Computed values

We ran DFT-PBEsol on LaMn₂SbAs in #63 and found that its density of states within about 0.2 eV of the Fermi energy is 0.682 states/eV per atom, its spin polarisation of the electronic states near the Fermi level is -5.17 % and its highest spin moment of any atom is 2.016 μB.
When CaZn₇O₈ in #156 (+0.75% (101̄0) biaxial strain) is calculated with DFT-PBEsol, the total energy per atom referenced to zero strain is 0.671 meV/atom and the average in-plane stress (σ_xx + σ_yy)/2 (tensile > 0) is 1.168 GPa.